First-principles data

## CsSnF3 (space group #62)
r2SCAN results
remark: doubtful: it includes the strain energy of another functional's geometry
ΔH_f: -2.7 eV per atom

## MoNi3 (space group #194)
PBEsol results
ΔH_f: -0.1 eV per atom

## Ca4Ag2CN (space group #38)
r2SCAN results
ΔH_f: -0.3 eV per atom

## Ga3PAs2 (space group #5)
MS0 results
remark: doubtful: it includes the strain energy of another functional's geometry
ΔH_f: -0.4 eV per atom

## RuNbO4 (space group #113)
r²SCAN+D3(BJ) results
ΔH_f: -2.1 eV per atom

## CaAuGa (space group Imm2)
rMS-RPBEl results
remark: doubtful: it includes the strain energy of another functional's geometry
ΔH_f: -0.7 eV per atom

## La5CS4 (space group #87)
PBEsol results
ΔH_f: -1.8 eV per atom

## Fe3Pd5 (space group Cmmm)
RPA@PBEsol results
remark: doubtful: it includes the strain energy of another functional's geometry
ΔH_f: -0.2 eV per atom

## Cu3AgMo2Te8 (space group #22)
SG4 results
remark: doubtful: it includes the strain energy of another functional's geometry
ΔH_f: 0.0 eV per atom

## CoPS (space group #29)
HSE06 results
remark: doubtful: it includes the strain energy of another functional's geometry
ΔH_f: -0.6 eV per atom

## Zr6C5 (space group #12)
PET-MAD-S 1.6 (machine-learned potential) results
ΔH_f: -1.0 eV per atom

## Mg2GaAl2InO8 (space group #8)
LDA results
remark: doubtful: it includes the strain energy of another functional's geometry
ΔH_f: -2.8 eV per atom